At the r2SCAN+rVV10 level, a single NbOCl2 sheet adopting the NbOI2 crystal structure (biaxially strained by +4%, initialized in a polar state and then relaxed) (remark: not checked against measurements) shows a 2D stress along the metal-oxygen chain axis (positive if tensile) of 3.39 N/m and a 2D stress along the halogen-bridged axis (positive if tensile) of 2.92 N/m.
According to r2SCAN+rVV10, an NbOI2-type monolayer of NbOBr2 (at +4% biaxial strain, relaxed from a polar start) (remark: not checked against measurements) has a 2D stress along the metal-oxygen chain axis (positive if tensile) of 3.23 N/m and a 2D stress along the halogen-bridged axis (positive if tensile) of 2.81 N/m.